Simulation summary

short-circuited Mo(110)/Pca2_1-HfO$_2$(001)/Mo(110) heterostructure, 8 cation planes thick, bcc Mo strained to fit the film, abrupt single-domain model, polarization counted from cubic fluorite, with 1/2 H added for each outermost cation at its top interface, polarized away from the top interface
functional: PBEsol with a finer k-mesh on r2SCAN+rVV10 geometries
remark: the same calculation in HSE06 missed its lab check
electron Schottky barrier height with polarization pointing away from the interface: 1.55 eV
φ$_{Bn}$ at the interface where P points from the film into the electrode: 2.09 eV
φ$_{Bp}$ at the interface where P points from the electrode into the film: 2.86 eV
E$_F$ − E$_V$ at the interface that the polarisation points towards: 2.31 eV

reaction Ni(acac)2(g) + 6 Zn(C2H5)2(g) → Ni(s) + 6 Zn(g) + 15 C2H4(g) + 4 CO(g) + 7 H2(g), acac: acetylacetonate
functional: r2SCAN+rVV10//rev-vdW-DF2
remark: this method missed its lab check, putting depositions too far uphill
reaction energy (electronic): 23.84 eV
Gibbs reaction energy at 200 °C, all gases at 1 bar each: 5.52 eV
Gibbs reaction energy at 300 °C, all gases at 1 bar each: 2.20 eV
Gibbs reaction energy at 400 °C, all gases at 1 bar each: -1.09 eV

the reaction Ti(CH3CH(CH3)O)4* → Ti(CH3CH(CH3)O)3(CH3C(CH3)O)* + H* on Si-terminated C54-TiSi2(111) precovered with 4.4 I per nm², 1.82 nm² cell
functional: harmonic transition-state theory on rev-vdW-DF2
remark: this method missed its lab check on clean surfaces' barriers; may be too fast, as any rise to the separated fragments isn't counted
log10(k$_1$/s⁻¹), forward step, T = 200 °C: -0.7
log10(k$_1$/s⁻¹), forward step, T = 300 °C: 1.4
log10(k$_1$/s⁻¹), forward step, T = 400 °C: 2.8
log10 of the reactive sticking probability at 300 °C, assuming no blocking by the layer: -10.5

bare Ir(111), C atom (bonded to 3 C) of intact adsorbed (1,5-cyclooctadiene)(ethylcyclopentadienyl)iridium, coverage 0.63 per nm²
functional: r2SCAN ΔSCF on r2SCAN+rVV10 geometries
remark: not checked against measurements; partly dissociated, with a bond stretched by over 18%
initial-state part of the C 1s shift (relative to C bonded to 3 C and Ir in gaseous Ir(EtCp)(cod), after adding the adsorbate-free surface's work function): 1.29 eV

reaction MoOCl3 + (CH3)2NNH2 → MoO(CH3N(CH3)NH)Cl2 + HCl in the gas phase
functional: PBE0-D3(BJ)//ωB97X-D3(BJ)
remark: the same calculation in ωB97M-V missed its lab check on activation energies
H(TS) − H(separated reactants) at 298 K on the doublet (S = 1/2) surface: -33.6 kJ mol⁻¹

wurtzite ZnO with Co on 25% of the cation sites, stress-free, one quasi-random Zn36Co12O48 cell
functional: r2SCAN+rVV10
remark: an electronic state is unsure
ρ: 5.659 g/cc

IrCl(CO)$_3$ on IrSi(011) (axes b < a < c), Si termination, precovered with 10.2 H per nm², 1.57 nm² cell
functional: optB88-vdW//rev-vdW-DF2
remark: the same calculation in rev-vdW-DF2 missed its lab check on clean surfaces; the layer rearranges into a higher form than its reference, and a lower one may exist
E$_{ads}$ (negative if bound): -1.89 eV

amorphous multicomponent oxide with In, Ga and Zn cations in a mole ratio of 3:1:1, O atom (bonded to 2 In and 1 Ga; 1.82 Å from the defect) at interstitial H (charge +1; as a hydroxyl; nearest metals Zn at 2.4 Å, Zn at 2.4 Å, In at 2.7 Å, In at 2.9 Å and Ga at 3.0 Å)
functional: r²SCAN
remark: such values missed their lab check; a learned potential made the glass
oxygen-17 quadrupolar coupling C_Q: 3.70 MHz
electric field gradient asymmetry parameter: 0.77

rhodium silicide (Pnma), vanadium on the Rh site
functional: PBEsol on r2SCAN geometries
remark: not checked against measurements
heat of solution of vanadium (references: bulk V and bulk Rh): 1.58 eV

CH$_3$OH(a) → CH$_2$OH(a) + H(a) on Ti$_5$Si$_3$(0001)-Si/Ti
functional: r2SCAN+rVV10//rev-vdW-DF2
remark: not checked against measurements; run without spin, with rev-vdW-DF2's change with spin added; the program warned about an electronic state
reaction energy with each species adsorbed separately: -1.87 eV

alpha-aluminum oxide (R$\bar{3}$c), Na on the Al site, charge -1, spin 1/2, about C1 symmetry, nucleus: Na with 6 O at 2.04 to 2.25 Å, part of the defect, 2.1 Å from the atom with the most spin
functional: HSE06
²³Na quadrupolar coupling constant C$_Q$: 5.90 MHz
asymmetry parameter η: 0.47
atomic spin population (Voronoi partitioning): 0.013 electrons
PAW-sphere s spin population of the atom: 0.001 electrons
p contribution to the site's PAW-sphere spin magnetisation: 0.005 electrons

perovskite BaTiO$_3$ with 1 Mg substituting for Ti and 1 O vacancy per 8 formula units, lowest arrangement found, stress-free, space group Cm, pseudocubic axes a ≤ b ≤ c
functional: PBEsol on r2SCAN+rVV10 geometries
remark: not checked against measurements
average BEC of Mg along a: 2.89 e
average Mg Born charge Z* parallel to b: 2.89 e
avg. Mg Born effective charge (BEC, cc component): 1.95 e
average BEC of O along a: -2.95 e
average O Born charge Z* parallel to b: -2.95 e
avg. O Born effective charge (BEC, cc component): -2.74 e